QSGW run on AlNbO₄ (space group Cmmm) finished: calculated VBM–CBM gap = 4.2 eV
HSE06 run on SrPtTeO6 (space group P312), -1.5% biaxial strain in the (0001) plane finished: calculated VBM–CBM gap = 4.2 eV